First-principles data

When ordered Zr0.25Ti0.75Si in P21/m, monoclinic is calculated with r2SCAN, the V/N is 15.5 Å3/atom.